Calculated properties

an O vacancy near the interface of amorphous Al2O3 on bixbyite In2O3(001), 1.9 Å into the amorphous Al2O3 from interface 2, at a site bonded to 3 Al; TASK (remark: one site in one model; shallow levels aren't counted; a lower structure may be missing); thermodynamically stable charge state for all Fermi levels in the gap of bixbyite In2O3: 2 e